Simulation summary

BEEF-vdW predicts that Ti2VC2 in C2/m has a density of states within about 0.2 eV of the Fermi level of 0.625 states/eV per atom.

HSE06+D3(BJ) gives a neutral missing sulfur atom (VS) (site 1 of 2) in ordered SnS0.5Se1.5 in P3m1 (36-atom supercell) a theoretical widest gap near the Fermi level of 1.299 eV and a theoretical gap between filled and empty levels of 1.299 eV.

HSE06 predicts that the (110) face of SrAuAg in Pnma (7.9 Å slab) has a work function of 3.22 eV.

TM predicts that a neutral missing carbon atom (VC) (next to 6 Ti) in Ti7TaC4 in R3m (24-atom supercell) has a density of states within about 0.4 eV of the Fermi level of 0.720 states/eV per atom.

r2SCAN gives a neutral missing oxygen atom (VO) (site 2 of 3) in HfTiSi2O8 in C222 (48-atom cell, chemical potentials of the pure elements) (remark: doubtful: the cell isn't fully relaxed) a formation energy of 6.00 eV.

r2SCAN predicts that Zr2PdPtIn4 in P4/mmm has a volume of 19.7 Å³/atom.

r²SCAN+D4 gives SbSeS in Cm (remark: doubtful: it includes the strain energy of another functional's geometry) a formation energy of -0.27 eV/atom.

r²SCAN+SOC gives aluminum incorporated on the arsenic sublattice (AlAs) (site 2 of 2) in Sc8As3Se4 in C2/m (site fraction 1/6) (remark: doubtful: it includes the strain energy of another functional's geometry) a substitution energy of 3.29 eV.

r2SCAN predicts that nitrogen incorporated on the oxygen sublattice (NO) (next to 2 Ir) in Ca2Ir2O7 in I4_1/amd (site fraction 1/28) has a density of states within about 0.4 eV of the Fermi level of 0.597 states/eV per atom.

r²SCAN+D3(BJ) predicts that titanium incorporated on the silicon sublattice (TiSi) in β-WSi2 (site fraction 1/18) has a substitution energy of 0.25 eV.

BEEF-vdW gives germanium incorporated on the gallium sublattice (GeGa) in KGaPo2 in I4/mcm (site fraction 1/8) (remark: doubtful: it includes the strain energy of another functional's geometry) a substitution energy of 0.74 eV.

rSCAN predicts that Po4S5O3 in P-43m (remark: doubtful: it includes the strain energy of another functional's geometry) has an energy of mixing from PoO2 and PoS2 in the Fm-3m structure of 314.3 meV/atom.